DFT results

According to DD-r2SCAN, a vanadium interstitial neighboring substitutional Au in Si-I (total spin moment of 2 μB in the +2 charge state and 1 μB in the +1 charge state) (remark: may be a broken-symmetry spin state; such values missed their lab check) has a Franck–Condon energy EFC in final charge state +2, from the ground-state geometry of initial charge state +1 of 0.08 eV, a Huang-Rhys parameter for charge state +2, from the relaxed geometry of charge state +1 of 3.7, an effective harmonic phonon energy of the q = +2 potential energy curve in the +2/+1 configuration coordinate diagram of 22 meV, a Franck–Condon energy EFC in final charge state +1, from the ground-state geometry of initial charge state +2 of 0.08 eV, a Huang-Rhys parameter for charge state +1, from the relaxed geometry of charge state +2 of 3.7 and an effective harmonic phonon energy of the q = +1 potential energy curve in the +2/+1 configuration coordinate diagram of 22 meV.
According to optB86b-vdW on r2SCAN geometries, dissolved Sb in TiSi2 (space group Fddd) (rich limits set by the pure elements or spontaneous vacancies, ignoring other compounds) (remark: not checked against measurements) has an equilibrium interstitial diffusion activation energy Q in the Ti-rich limit, measured from its lowest-energy site of 5.02 eV and an equilibrium interstitial diffusion activation energy Q in the Si-rich limit, measured from its lowest-energy site of 4.19 eV.
At the HSE06 level, Ta_Hf in free-standing monolayer 1T-HfSe2 (remark: a charge is only barely stable; such values missed their lab check) shows a (0/-) charge transition level above the VBM of 1.24 eV, a (0/-) charge transition level below the CBM of 0.12 eV and a position of the 0/-1 defect transition level relative to E_vac of -4.90 eV.
According to r2SCAN with semicore states, an O atom (bonded to 3 Ga at 1.80 to 1.93 Å) in amorphous Ga-Zn mixed oxide with a molar Ga-to-Zn ratio of 5:1 (melt-quench model no. 3, without defects) (remark: such values missed their lab check; a learned potential made the glass) has an oxygen-17 quadrupolar coupling C_Q of 5.41 MHz.
According to LDA on r2SCAN+rVV10 geometries, a tetragonal P4mm PbTiO3(001) ferroelectric capacitor with Pt(001) electrodes under short-circuit boundary conditions (17 cation planes, TiO2 termination, platinum (fcc) strained to fit the film, abrupt single-domain model, aluminum replacing every outermost cation at the top interface, polarization pointing to the top) (remark: not checked against measurements; carriers spilled into the film in r2SCAN+rVV10, so barriers and fields reflect a pinned band edge, not the interface) has a top-interface CBO shift from the stoichiometric-interface value of -0.28 eV.
At the PBEsol level, Si on Ti's site in a stack of monoclinic HfO2(010) between TiN(001) electrodes with 7.5 more O per nm² (in the electrode's outer plane at interface 1, at a site bonded to 5 N + 1 O, 9.4×10¹³ per cm²) (remark: one site in one model; not checked against measurements) shows an energy of formation with respect to silicon and hexagonal close-packed titanium, evaluated at the electrode Fermi level of 2.63 eV.
At the HSE06 level, In on Hf's site next to In on Hf's site in monoclinic HfO2 (space group P21/c) (charge -1, spin 1/2, about C1 symmetry, nucleus: Hf with 7 O at 2.01 to 2.26 Å, 3.65 Å from the atom with the most spin) (remark: this charge is never the stable one; the isotropic part lacks core polarization) shows a ¹⁷⁷Hf HFC principal value Aii (lowest in magnitude) of -1.67 MHz, a hafnium-177 hyperfine interaction tensor eigenvalue with the middle absolute value of -1.74 MHz and a hafnium-177 hyperfine interaction tensor eigenvalue farthest from zero of -1.80 MHz.
According to LAK on r2SCAN geometries, a Zn atom (bonded to 4 O at 1.90 to 2.03 Å) (the lower in coupling of 2 such) in amorphous In-Zn mixed oxide with a molar In-to-Zn ratio of 1:1 (melt-quench model no. 5, without defects) (remark: such values missed their lab check; a learned potential made the glass) has a ⁶⁷Zn quadrupolar coupling constant C_Q of 18.7 MHz.
At the LAK ΔSCF on r2SCAN geometries level, the nearest metal to an H on metal at an O vacancy holding one H (charge -1; with two electrons trapped on metals) in In-Ga-Zn oxide (amorphous, 3:2:1 metal atomic ratio) (remark: not checked against measurements; a learned potential made the glass; most sites may ionize in a larger cell; some sites include a lasting rearrangement of the glass; most sites are probably less stable than at charge +1) shows a 1σ spread of the Ga 2p core-level binding-energy shift over 15 sites where that atom is Ga of 0.34 eV, a 1σ spread of the In 3d core-level binding-energy shift over 12 sites where that atom is In of 0.26 eV and a 1σ spread of the Zn 2p core-level binding-energy shift over 4 sites where that atom is Zn of 0.36 eV.
At the HSE06 ΔSCF on r2SCAN+rVV10 geometries level, a C atom (bonded to O, and to Ti of the surface) of intact adsorbed CO on bare anatase TiO2(101) (coverage 0.86 per nm²) (remark: not checked against measurements; less sure, as electrons probably drifted into a level that the hole pulls down) shows a C 1s binding energy shift relative to C bonded to O in gas-phase CO of -1.51 eV.
According to PBEsol ΔSCF on r2SCAN+rVV10 geometries, a C atom (in C4H10O2Sb; bonded to 2 H, O and C; C-O 1.43 Å, C-C 1.51 Å) of the adsorbed product of the step O-H* + Sb(OEt)3 → O-Sb(OEt)2* + EtOH on α-cristobalite SiO2(101) surface with 4.9 single silanol groups per nm² (adsorbate coverage of 0.61 per nm²) (remark: its lab check passed, but had no case like this; the product may have lower forms; less sure, as electrons probably drifted into a level that the hole pulls down) has a C 1s BE (vs. E_vac of the adsorbate-free surface, one-point calibration to experiment) of 291.55 eV.
At the RPBE on r2SCAN geometries level, substitutional Pd on the W site in amorphous W50Si20N30 (averaged over the different sites) (remark: not checked against measurements; a learned potential made the glass; only 1 site gave a value; sites were chosen for an easy hop of the host's atom) shows a solute–vacancy binding energy for an adjacent W vacancy (positive = attraction) of 0.31 eV and a difference in vacancy-mediated diffusion activation energy from W self-diffusion, taken as barrier difference less vacancy binding energy of -1.30 eV.
At the rev-vdW-DF2 level, SiH2I adsorbate on RhSi(011) in the MnP structure type (axis setting b < a < c), Si-terminated and precovered with 12.6 Si atoms per nm² (1.58 nm² surface supercell) (remark: the search may have missed a lower arrangement of the layer) shows an adsorbate net charge from Bader charge analysis of -0.05 e, an adsorption-induced work function shift Δφ of 0.02 eV and a maximum harmonic vibrational wavenumber of the adsorbate of 2149 cm⁻¹.
At the LAK on r2SCAN geometries level, an O atom (bonded to 2 Ga and 2 Zn; to 1 In, 2 Ga and 1 Zn without the defect; 3.68 Å from the defect) at an O vacancy holding one H (charge -1; as H on metal; the missing O was bonded to 2 In, 1 Ga and 1 Zn; nearest metals In at 1.7 Å, Zn at 2.2 Å, Ga at 2.3 Å, In at 3.1 Å and Ga at 3.4 Å) in amorphous In-Ga-Zn oxide (In:Ga:Zn = 2:3:1) (remark: such values missed their lab check; a learned potential made the glass; it may ionize in a larger cell; metals trap two of the electrons, and in HSE06 such forms are almost never as stable as charge +1; the sign means little, as η is near 1) shows an oxygen-17 quadrupolar coupling C_Q of -2.69 MHz.
According to HSE06, Cl on O's site next to a vacancy of O in monoclinic ZrO2 (space group P21/c) (charge +2, spin 1/2, on the O site with 3 Zr at a mean 2.09 Å and the O site with 3 Zr at a mean 2.09 Å, about C1 symmetry, nucleus: O with 4 Zr at 2.08 to 2.33 Å, 5.63 Å from the atom with the most spin) has a ¹⁷O A-tensor eigenvalue of smallest magnitude of -6.59 MHz, an intermediate-magnitude principal value of the ¹⁷O hyperfine tensor of -6.62 MHz, a principal component of A(¹⁷O) with the largest absolute value of -9.80 MHz and a core contribution to the ¹⁷O Fermi contact term of 0.62 MHz.
At the ωB97M-V//ωB97X-D3(BJ) level, WO(OH)2Cl2 + H2O → WO(OH)3Cl + HCl (gas-phase protonolysis) (remark: this method missed its lab check on transition metals' reaction enthalpies) shows a ΔHr(T = 298 K) of 7.7 kJ mol⁻¹, a reaction Gibbs free energy (T = 100 °C, p = 1 bar) of 8.5 kJ mol⁻¹, a reaction Gibbs free energy (T = 200 °C, p = 1 bar) of 8.5 kJ mol⁻¹, a reaction Gibbs free energy (T = 300 °C, p = 1 bar) of 8.5 kJ mol⁻¹ and a reaction Gibbs free energy (T = 400 °C, p = 1 bar) of 8.3 kJ mol⁻¹.
According to r2SCAN on r2SCAN+rVV10 geometries, a free-standing (10-10) film of 6 cation layers cut from wurtzite (P63mc) ZnO (2×1 cell, bare, doped with 1 Mg for Zn per 34 Å² cell, dopants in the second cation layer) (remark: the same calculation in r2SCAN+rVV10 missed its lab check) has an E_seg relative to the middle of the film (negative means favorable) of 0.007 eV per Mg.
According to ωB97M-V//ωB97X-D3(BJ), the gas-phase dissociative ionization e⁻ + LaCp2(SH) → LaCp(SH)⁺ + Cp + 2 e⁻ (remark: not checked against measurements) has an Eth (thermochemical, 0 K) of 9.51 eV.
According to r2SCAN with semicore states, an O atom (bonded to 1 In and 2 Ga at 1.82 to 2.11 Å) in In-Ga-Zn oxide (amorphous, 1:4:1 metal atomic ratio) (melt-quench model no. 5, without defects) (remark: such values missed their lab check; a learned potential made the glass) has an oxygen-17 quadrupolar coupling C_Q of 4.83 MHz.
According to ωB97M-V/SMD//B3LYP-D4, the first transition state in the aqueous cleavage of the Si-O bond of Si(OH)3-OSi(NH2)3 (a cluster model of silicon oxynitride) by water (helped by H3PO4) (3 further explicit waters, etchant at 1 mol/L, associative path; at this point: Si-O forms and 2 H transfers) has a WBI of the Si–O bond to the leaving group of 0.56, a central Si atomic charge (IAO) of 1.87 e, a q_IAO(leaving O) of -1.02 e and a Wiberg bond index of the forming Si–O bond of 0.53.
According to transition-state theory on RPBE with PBEsol's prefactor, a single Zn adatom on the Rh(110) surface (remark: the same calculation in r2SCAN+rVV10 missed its lab check on barriers) has a k_hop per path along the easiest direction (T = 25 °C) of 3.1e+07 s⁻¹, a k_hop per path along the easiest direction (T = 100 °C) of 2.9e+08 s⁻¹, a k_hop per path along the easiest direction (T = 250 °C) of 3.8e+09 s⁻¹ and a k_hop per path along the easiest direction (T = 400 °C) of 1.6e+10 s⁻¹.
At the r2SCAN+rVV10 level, a top Sc atom (originally bonded to 5 F) carrying 2 CH3CN on ScF3(100) at its fivefold site (1.62 nm² cell) (remark: a state may be metastable; includes a rearrangement of the surface) shows a Bader charge q of the scandium atom of 2.29 e, a total Bader charge of the ligands of 0.13 e, an outward relaxation of the Sc atom of 0.21 Å, a smallest bond length linking the scandium atom to the surface of 2.04 Å and a number of remaining Sc–surface bonds of 5.
At the LAK on r2SCAN geometries level, F-substituted α-Ga2O3 (R-3c) ([F] = 2.6×10²¹ cm⁻³, 4.17% of O sites) (periodic dopants in the neutral charge state, lattice vectors of the r2SCAN-relaxed undoped host, spin-orbit effects omitted) (remark: not checked against measurements) shows a Fermi energy measured from the bottom of the conduction band in the dopant-free host with as many added electrons and a uniform neutralizing background of 1.792 eV.
At the RPBE on r2SCAN geometries level, vacancy-mediated migration of Os in IrSi (space group #62) (Ir-substitutional, in a pair with V_Ir, axes chosen so that c > a > b) (remark: the same calculation in r2SCAN missed its lab check; an upper bound) shows a Q at fixed vacancy concentration of 2.69 eV.